First-principles data

Formula & Symmetry & Functional & Result & experiment \\
\hline
rock-salt SrSe & Fm-3m & r2SCAN meta-GGA & volumetric mass density 4.48 g/cc; energy relative to competing phases -511 meV atom⁻¹; atomisation energy per atom 4.54 eV/atom & density = 4.54 g/cm³, cohesive energy = 776 kJ/mol (heats of formation) \\
orthorhombic silver indium disulfide & - & DFT (PBE) & volumetric mass density 4.71 g/cc; energy relative to competing phases -47 meV atom⁻¹; atomisation energy per atom 3.18 eV/atom & AgInS2 (chalcopyrite, I-42d): density = 5 g/cm³ (X-ray) \\
LiCuCoF$_{6}$ & Pc, #7 & r2SCAN+U & volumetric mass density 4.23 g/cc & - \\
BaMgTe$_{2}$ & Pnma, #62 & r2SCAN+rVV10 & volumetric mass density 4.77 g/cc; energy relative to competing phases 29 meV atom⁻¹; atomisation energy per atom 3.81 eV/atom & - \\
Li$_{3}$Fe$_{2}$O$_{5}$ & C2/m, #12 & r2SCAN+U & volumetric mass density 4.11 g/cc; energy relative to competing phases 8 meV atom⁻¹ & - \\
RhPdCd$_{2}$H$_{2}$ & P4/mmm, #123 & r2SCAN meta-GGA & volumetric mass density 9.67 g/cc; atomisation energy per atom 2.92 eV/atom; DOS at E$_{F}$ 0.30 per eV per atom & - \\
VMn4Fe3Al3 & Cmcm & r2SCAN meta-GGA & volumetric mass density 6.17 g/cc; energy relative to competing phases 101 meV atom⁻¹; atomisation energy per atom 4.01 eV/atom; DOS at E$_{F}$ 0.22 per eV per atom & - \\
MnVO$_{3}$ & Cmcm, #63 & PBE+U & volumetric mass density 3.32 g/cc & - \\
Mn2Ge3O8 & P63/mmc & r2SCAN+U+rVV10 & volumetric mass density 5.40 g/cc; energy relative to competing phases 82 meV atom⁻¹ & - \\
CeTa$_{2}$O$_{6}$ & C2/m, #12 & DFT (PBE) & volumetric mass density 7.72 g/cc; energy relative to competing phases 61 meV atom⁻¹; atomisation energy per atom 7.31 eV/atom; DOS at E$_{F}$ 0.31 per eV per atom & - \\
Ti2NiPd & Pmmn & r2SCAN meta-GGA & volumetric mass density 7.52 g/cc; energy relative to competing phases 56 meV atom⁻¹; atomisation energy per atom 4.95 eV/atom; DOS at E$_{F}$ 0.97 per eV per atom & - \\
Co$_{3}$GaSnS$_{2}$ & R3m, #160 & DFT (PBE) & volumetric mass density 6.83 g/cc; energy relative to competing phases 29 meV atom⁻¹; atomisation energy per atom 4.21 eV/atom; DOS at E$_{F}$ 0.17 per eV per atom & - \\